Simulation summary

[MACE-MPA-0 (machine-learned potential)] AlBP₂(100) surface (space group Pmn2₁), 5.2 Å film: surface energy = 0.50 J/m²
[SevenNet-l3i5 (machine-learned potential)] L21 TiNi₂Sn(110) surface, 6.4 Å film: surface energy = 1.20 J/m²
[r2SCAN+SOC] BaAg₂Sb₂(110) surface (space group P4/nmm), 7.2 Å film: surface energy = 0.60 J/m²
[optB88-vdW] Sr₂Ca₆Ir(111) surface (space group Fm-3m), 19.5 Å film (remark: doubtful: it includes the strain energy of another functional's geometry): surface energy = 0.52 J/m²